Calculations on tetragonal FeMn₃Ta₂ in P4/mmm with PBEsol+DMFT at 600 K with a fixed double counting yield a magnetic ions' share of the states at the poorer edge of the gap by DMFT, taken as 0 if there is no gap or a wide band sets it of 0.00 %. Calculations on rhombohedral MgSr₃As₆O₁₈I₂ in R3 with r2SCAN+rVV10 yield an energy of formation of -1.94 eV/atom. With DFT-r2SCAN, we obtain for CaCuN in P42/mmc a volume of 15.1 Å³/atom. With DFT-r2SCAN, we obtain for orthorhombic ordered Li₂BaFeAlAs₂.₇₅P₀.₂₅ in Cmm2 a largest atomic moment of 2.84 μB, a magnetisation of 0.00 T, a size of the spin polarisation at Fermi level of 0.00 % and a lead of parallel spins over the best other order of -316 meV per magnetic atom. With DFT-r2SCAN, we obtain for Ti3C in P63/mmc an energy of formation of -0.50 eV/atom. With DFT-r2SCAN, we obtain for triclinic Fe₁₇ZnMg₆O₃₁N in P1 a shear modulus of 80 GPa. With DFT-PBEsol, we obtain for tetragonal ordered ScCo₂Sn₀.₅Ge₀.₅ in P4/mmm an energy of formation of -0.46 eV/atom. Calculations on TbSb2 in P4/nmm with r2SCAN+rVV10 yield an energy of formation of -0.83 eV/atom. With r2SCAN+rVV10, we obtain for monoclinic GeV₂Se₅ in Pm a volume of 22.6 Å³/atom. With DFT-HSE06, we obtain for Nb2VS4 in P-31m a calculated least direct gap of 0.35 eV. With r2SCAN+rVV10, we obtain for monoclinic PtMgLa₂Se₅ in Cc a volume of 25.4 Å³/atom. Calculations on cubic nonacobalt octasulfide in Fm3̄m with the RPA on formation and cohesion (on r2SCAN's orbitals) yield a cohesive energy by the RPA of 3.91 eV per atom. Experimentally, it has a cohesive energy of 4.23 eV per atom. Calculations on cubic RhFe₃O₆ in Ia3̄ with r2SCAN+U yield a magnetisation with spins free to turn of 0.00 T and a lead of the lowest order, collinear or not, over parallel spins of 111 meV per magnetic atom. With DFT-r2SCAN, we obtain for orthorhombic Ta₂ZnO₅ in Amm2 an energy of formation of -2.66 eV/atom. With DFT-r2SCAN, we obtain for orthorhombic NbAl₂O₅ in Pnnm a density of 3.86 g/cm³, an energy above competing phases of 79 meV/atom and a cohesive energy of 6.51 eV/atom. With r2SCAN+rVV10, we obtain for rhombohedral Cr₂Y₂S₅ in R3̄m a density of 3.81 g/cm³, an energy above competing phases of 124 meV/atom, a cohesive energy of 5.13 eV/atom and a states at Fermi level of 0.31 per eV per atom. With DFT-r2SCAN, we obtain for triclinic Al₁₀Ga₃O₁₇ in P1̄ an energy of formation of -2.90 eV/atom. With DFT-r2SCAN, we obtain for the (010) surface of LiPt2Al in P21 a surface energy of 1.42 J/m2. With r2SCAN+U, we obtain for rhombohedral VCaO₂ in R3̄m a gain of a spin spiral over the lowest collinear order of 5.9 meV per magnetic atom, a twist of the spin spiral of 368 ° per nm, a period of the spin spiral of 10 Å and an angle from collinear of the spiral's nearest spins that turn of 61 °. Calculations on monoclinic Y₃BaSi₂ in P2₁/m with DFT-r2SCAN yield a largest atomic moment of 0.35 μB, a magnetisation of 0.20 T, a size of the spin polarisation at Fermi level of 82 % and a lead of parallel spins over the best other order of 22 meV per magnetic atom. With r2SCAN+U+rVV10, we obtain for Ti2SnO4 in Imm2 an energy of formation of -2.79 eV/atom. Calculations on orthorhombic InCd₂AgS₄ in Cmmm with r2SCAN+rVV10 yield a calculated least direct gap of 0.26 eV. With DFT-r2SCAN, we obtain for the (100) surface of CsRa4B3N6 in Im-3m a surface energy of 0.46 J/m2. With DFT-r2SCAN, we obtain for rhombohedral RuSr₄O₆ in R3̄c a bulk modulus of 106 GPa. Calculations on CaCu5-type Co₅Y with DFT-r2SCAN yield a net moment of 1.32 μB/atom. Experiment gives Co5Y (P6/mmm) a saturation moment per atom of 1.39 μB (CaCu5 type, 4.2 K). With r2SCAN+U, we obtain for Al3MoO6 in R-3 a net moment of 0.00 μB/atom. With DFT-r2SCAN, we obtain for monoclinic Al₈W₃(101̄) surface in C2/m a surface energy of 2.04 J/m2. With r2SCAN+rVV10, we obtain for orthorhombic Fe₂NiSe₃ in Pmmn a volume of 19.7 Å³/atom. With DFT-PBEsol, we obtain for CoZn2Sn in P42/mnm a calculated band gap of 0.00 eV. Calculations on rhombohedral V₈AlN₉ in R3̄m with DFT-r2SCAN yield a net moment of 0.00 μB/atom. With DFT-r2SCAN, we obtain for Mn4Ni3CuAs4 in P-43m a bulk modulus of 121 GPa. Calculations on rhombohedral NiSiB₂O₆ in R3̄ with r2SCAN+U yield a volume of 8.1 Å³/atom.